Computed values

| formula | functional | remark | thermochemical threshold energy at 0 K [eV] |
|---|---|---|---|
| the gas-phase dissociative electron attachment e⁻ + ZnEt(OSiH3) → ZnEt⁻ + SiH3O | CCSD(T)//ωB97X-D3(BJ) | not checked against measurements | 4.02 |